[HSE06 hybrid DFT] m-hafnium oxide, Ti at an interstitial site, charge +3, spin 1/2, about C1 symmetry, nucleus: Hf with 7 O at 2.02 to 2.28 Å, 3.44 Å from the atom with the most spin: net spin on the atom (in its Voronoi cell) = 0.003 electrons, net d spin on the atom (in its PAW sphere) = 0.003 electrons